DFT results

Within LAK on r2SCAN geometries, an In atom (bonded to 6 O; 3.74 Å from the defect) at an O vacancy holding two H (charge 0; as two H on metals; the missing O was bonded to 2 In and 1 Ga; nearest metals Ga at 1.9 Å, In at 2.0 Å, In at 2.1 Å, In at 3.4 Å and In at 3.8 Å) in amorphous ternary oxide containing indium and gallium in a mole ratio of 2 to 1 (remark: such values missed their lab check, which had only other elements; a learned potential made the glass; the structure isn't a minimum in HSE06; includes a lasting rearrangement of the glass; the sign means little, as η is near 1) is found to have a ¹¹⁵In nuclear quadrupole coupling constant (C_Q) of 285 MHz.
Within HSE06 on r2SCAN geometries, an In atom (bonded to 5 O; 3.42 Å from the defect) at interstitial H (charge +1; as a hydroxyl; nearest metals Ga at 2.3 Å, Ga at 2.6 Å, In at 2.7 Å, Zn at 3.2 Å and In at 3.2 Å) in a-In–Ga–Zn–O with cation ratio In:Ga:Zn = 4:1:1 (remark: such values missed their lab check, which had only other elements; a learned potential made the glass) is found to have a ¹¹⁵In nuclear quadrupole coupling constant (C_Q) of 292 MHz.
Within LAK on r2SCAN geometries, an In atom (bonded to 5 O; 3.67 Å from the defect) at an O vacancy (charge 0; the missing O was bonded to 2 In and 2 Zn; nearest metals In at 1.2 Å, Zn at 2.0 Å, In at 2.5 Å, Zn at 2.7 Å and Zn at 3.6 Å) in amorphous ternary oxide containing indium and zinc in a mole ratio of 1 to 5 (remark: such values missed their lab check, which had only other elements; a learned potential made the glass) is found to have a ¹¹⁵In nuclear quadrupole coupling constant (C_Q) of 327 MHz.
An In atom (with a share of the trapped electrons; neighbours O at 2.21, 2.26 and 2.31 Å; nearest metal Zn at 2.75 Å; 1.64 Å from the defect) at an O vacancy holding one H (charge -1; as H on metal; the missing O was bonded to 1 In, 1 Ga and 1 Zn; nearest metals In at 1.6 Å, Zn at 1.9 Å, Ga at 2.1 Å, Ga at 3.1 Å and Ga at 3.3 Å) in a-In–Ga–Zn–O with cation ratio In:Ga:Zn = 1:2:1 was studied in HSE06 on r2SCAN geometries (remark: such values missed their lab check, which had only other elements; a learned potential made the glass; it may ionize in a larger cell; metals trap two of the electrons, and in HSE06 such forms are almost never as stable as charge +1; includes a lasting rearrangement of the glass), where its ¹¹⁵In nuclear quadrupole coupling constant (C_Q) equals -245 MHz and its EFG asymmetry parameter η equals 0.33.
An In atom (bonded to 5 O; 2.74 Å from the defect) at interstitial H (charge +1; as a hydroxyl; nearest metals Zn at 2.2 Å, Zn at 2.4 Å, Ga at 2.4 Å, In at 2.7 Å and Zn at 2.8 Å) in a-In–Ga–Zn–O with cation ratio In:Ga:Zn = 1:3:6 was studied in HSE06 on r2SCAN geometries (remark: such values missed their lab check, which had only other elements; a learned potential made the glass), where its ¹¹⁵In nuclear quadrupole coupling constant (C_Q) equals -330 MHz.
Within LAK on r2SCAN geometries, an In atom (bonded to 6 O; to 5 O without the defect; 3.89 Å from the defect) at interstitial H (charge -1; as H on metal; nearest metals Ga at 1.6 Å, Ga at 1.9 Å, Zn at 3.1 Å, In at 3.1 Å and Ga at 3.4 Å) in a-In–Ga–Zn–O with cation ratio In:Ga:Zn = 2:1:2 (remark: such values missed their lab check, which had only other elements; a learned potential made the glass; usually not the lowest form at this charge; includes a lasting rearrangement of the glass) is found to have a ¹¹⁵In nuclear quadrupole coupling constant (C_Q) of -144 MHz.
Within DFT-r2SCAN, an In atom (bonded to 5 O and 1 H; to 6 O without the defect; 2.13 Å from the defect) at an O vacancy holding one H (charge +1; as H on metal; the missing O was bonded to 2 In and 2 Zn; nearest metals Zn at 1.9 Å, In at 2.2 Å, In at 2.3 Å, Zn at 2.7 Å and In at 3.8 Å) in amorphous ternary oxide containing indium and zinc in a mole ratio of 5 to 1 (remark: such values missed their lab check, which had only other elements; a learned potential made the glass; the sign means little, as η is near 1) is found to have a ¹¹⁵In nuclear quadrupole coupling constant (C_Q) of 222 MHz and an EFG asymmetry parameter η of 0.99.
Within DFT-r2SCAN, an In atom (bonded to 6 O; 3.19 Å from the defect) at interstitial H (charge +1; as a hydroxyl; nearest metals In at 2.7 Å, In at 2.7 Å, In at 2.7 Å, In at 3.2 Å and In at 3.2 Å) in a-In–Ga–Zn–O with cation ratio In:Ga:Zn = 10:1:1 (remark: such values missed their lab check, which had only other elements; a learned potential made the glass; the structure isn't a minimum in HSE06) is found to have a ¹¹⁵In nuclear quadrupole coupling constant (C_Q) of -104 MHz and an EFG asymmetry parameter η of 0.42.
Within LAK on r2SCAN geometries, an In atom (bonded to 6 O; 3.04 Å from the defect) at interstitial H (charge -1; as a hydroxyl; nearest metals Zn at 2.3 Å, In at 2.5 Å, Ga at 2.8 Å, In at 3.0 Å and Zn at 3.2 Å) in a-In–Ga–Zn–O with cation ratio In:Ga:Zn = 5:1:6 (remark: such values missed their lab check, which had only other elements; a learned potential made the glass; it may ionize in a larger cell; metals trap two of the electrons, and in HSE06 such forms are almost never as stable as charge +1; includes a lasting rearrangement of the glass) is found to have a ¹¹⁵In nuclear quadrupole coupling constant (C_Q) of 100 MHz.
Within LAK on r2SCAN geometries, an In atom (bonded to 5 O and 1 H; to 6 O without the defect; 2.14 Å from the defect) at an O vacancy holding two H (charge 0; as two H on metals; the missing O was bonded to 4 In; nearest metals In at 2.1 Å, In at 2.2 Å, In at 2.5 Å, In at 2.5 Å and Ga at 3.6 Å) in a-In–Ga–Zn–O with cation ratio In:Ga:Zn = 3:1:2 (remark: such values missed their lab check, which had only other elements; a learned potential made the glass) is found to have a ¹¹⁵In nuclear quadrupole coupling constant (C_Q) of 173 MHz.
Within DFT-r2SCAN, an In atom (bonded to 5 O; to 4 O without the defect; 1.99 Å from the defect) at an O vacancy (charge +2; the missing O was bonded to 1 In and 2 Ga; nearest metals Ga at 1.9 Å, In at 2.0 Å, Ga at 2.2 Å, In at 2.9 Å and Ga at 3.6 Å) in a-In–Ga–Zn–O with cation ratio In:Ga:Zn = 2:3:1 (remark: such values missed their lab check, which had only other elements; a learned potential made the glass; includes a lasting rearrangement of the glass; the sign means little, as η is near 1) is found to have a ¹¹⁵In nuclear quadrupole coupling constant (C_Q) of 201 MHz and an EFG asymmetry parameter η of 0.91.
Within HSE06 on r2SCAN geometries, an In atom (bonded to 6 O at 2.17 to 2.42 Å) in amorphous ternary oxide containing indium and zinc in a mole ratio of 2 to 1 (defect-free, quenched sample 6) (remark: such values missed their lab check, which had only other elements; a learned potential made the glass) is found to have a ¹¹⁵In nuclear quadrupole coupling constant (C_Q) of 230 MHz.